First-principles data

crystal & symmetry & system & method & remark & result \\
\hline
Co1 Fe3 Ni1 & Fmm2 & biaxial ε_∥ = -2.4%, (100) plane & PBEsol & - & longest distance from Co to its first shell of neighbours 2.425 Å; strain normal to the (100) plane 4.262 % \\
Ge2 Si6 V1 W3 & Cm & - & PET-MAD-S 1.6 (machine-learned potential) & - & bulk modulus 188 GPa \\
Ag1 Co1 Cu2 & P2/m & - & EAM (force field) & - & volume 13.3 Å³/atom \\
B12 C2 Ga1 & R-3m & uniaxially strained by -2.4% along [0001] & PBEsol & - & lattice constant a 5.640 Å; lattice constant c 12.47 Å; density 3.240 g/cm³; mean distance to the nearest neighbour 1.673 Å; shortest distance from B to its first shell of neighbours 1.591 Å; longest distance from B to its first shell of neighbours 1.870 Å \\
CaSe & Fm-3m & - & LDA & - & volume 24.4 Å³/atom \\
HfZr2TiO8 & P2/m & - & PBEsol & - & energy of formation -3.37 eV/atom \\
P2 Pb1 Sn1 & R3m & biaxial ε_∥ = +4.5%, (0001) plane & PET-MAD-S 1.6+D3(BJ) (machine-learned potential) & - & volume 32.9 Å³/atom \\
Al1 N3 Sc1 Y1 & Imm2 & - & r²SCAN & - & volume 11.6 Å³/atom \\
ordered LiMg0.5Cd0.5 & P63/mmc & - & PBEsol & without LO-TO splitting & top optical phonon 381 cm-1 \\
LiAg7 & Fm-3m & -0.8% uniaxial strain along [110] & PET-OMAD-S (machine-learned potential) & - & volume 16.3 Å³/atom \\
In2BP2As & Imm2 & - & PBE & - & volume 21.5 Å³/atom \\
In1 S6 Sb3 & - & 2D sheet & PBEsol & - & mean distance to the nearest neighbour 2.621 Å; height between the outermost atoms 6.356 Å; lattice constant a 3.837 Å; lattice constant b 6.709 Å; mean distance from the S site to its first shell of neighbours 2.735 Å \\
VNbCN & P3m1 & -1.5% biaxial strain in the (11-20) plane & PET-OMat-S (machine-learned potential) & - & energy relative to the unstrained cell 8.065 meV/atom; mean in-plane stress, positive in tension -8.873 GPa \\
In1 N4 Sc2 Y1 & I4/mmm & - & HSE06 & - & calculated smallest direct gap 1.779 eV \\
Ge1 Pb3 Se4 & - & 2D sheet & PBE & doubtful & ionization energy 3.78 eV \\
SnSi4Ge5 & R3m & -0.5% biaxial strain in the (10-10) plane & GFN1-xTB (tight binding) & - & volume 23.9 Å³/atom \\